DFT results

Calculations on Ga7Al3 in P-1 with r²SCAN yield a mean Bader basin volume (Ga) of 19.8 Å³ and a mean Bader basin volume (Al) of 13.0 Å³.
With r2SCAN+rVV10, we obtain for Cu2CrTe4 in I-42m a mean Bader basin volume (Cu) of 15.3 Å³, a mean Bader basin volume (Cr) of 12.6 Å³ and a mean Bader basin volume (Te) of 35.3 Å³.
With r²SCAN, we obtain for BaTcO4Cl in C2/m a mean Bader basin volume (Ba) of 25.7 Å³, a mean Bader basin volume (Tc) of 11.1 Å³, a mean Bader basin volume (O) of 18.8 Å³ and a mean Bader basin volume (Cl) of 38.1 Å³.
With r2SCAN+U+rVV10, we obtain for beta-TiCl3 in P63/mcm a mean Bader basin volume (Ti) of 9.1 Å³ and a mean Bader basin volume (Cl) of 29.5 Å³.
Calculations on Ac2CrO6 in C2/c with r²SCAN yield a mean Bader basin volume (Cr) of 7.0 Å³, a mean Bader basin volume (Ac) of 21.7 Å³ and a mean Bader basin volume (O) of 14.9 Å³.
Calculations on C10H18O4S2 in P21/c with r2SCAN+rVV10 yield a mean Bader basin volume (C) of 9.6 Å³, a mean Bader basin volume (H) of 6.5 Å³, a mean Bader basin volume (O) of 17.9 Å³ and a mean Bader basin volume (S) of 6.2 Å³.
Calculations on Ba2V2O7 in P-1 with r²SCAN yield a mean Bader basin volume (Ba) of 24.1 Å³, a mean Bader basin volume (V) of 7.4 Å³ and a mean Bader basin volume (O) of 16.3 Å³.
With r2SCAN+U, we obtain for CoPO4 in C2221 a mean Bader basin volume (Co) of 9.9 Å³, a mean Bader basin volume (P) of 2.8 Å³ and a mean Bader basin volume (O) of 18.2 Å³.